Simulation summary

r2SCAN meta-GGA predicts that amorphous Si0.88Sr0.12OxNy (N/(N+O) = 0.83) (remark: a learned potential made the glass) has a static dielectric constant of 9.44.
r2SCAN meta-GGA predicts that amorphous Hf40Y28Ta27La5 oxide (remark: a learned potential made the glass) has a static dielectric constant of 19.7.
r2SCAN meta-GGA gives amorphous Ta60Hf21Si19 oxide (remark: a learned potential made the glass) a static dielectric constant of 13.2.
r2SCAN meta-GGA predicts that amorphous As6Sb38Se36Te20 (remark: a learned potential made the glass) has a static dielectric constant of 34.6.
r2SCAN meta-GGA gives amorphous Si0.39Mg0.35B0.26O1.52 (remark: a learned potential made the glass) a static dielectric constant of 5.72.
r2SCAN meta-GGA gives amorphous Si61Y39 oxynitride with 20% N (remark: a learned potential made the glass) a static dielectric constant of 10.5.
r2SCAN meta-GGA gives amorphous La0.53Ti0.47O1.735 (remark: a learned potential made the glass) a static dielectric constant of 23.6.
r2SCAN meta-GGA predicts that amorphous Zr0.39La0.32Ti0.29O1.84 (remark: a learned potential made the glass) has a static dielectric constant of 24.6.
r2SCAN meta-GGA gives amorphous Nb60La35Ti5 oxide (remark: a learned potential made the glass) a static dielectric constant of 21.5.
r2SCAN meta-GGA gives amorphous Si0.45Hf0.3Al0.25OxNy (N/(N+O) = 0.28) (remark: a learned potential made the glass) a static dielectric constant of 10.1.
r2SCAN meta-GGA predicts that gallium germanium oxide glass (Ge/(Ga+Ge) = 0.25) (remark: a learned potential made the glass) has a static dielectric constant of 10.7.
r2SCAN meta-GGA gives amorphous Mg29Zr29Ti26La16 oxide (remark: a learned potential made the glass) a static dielectric constant of 21.5.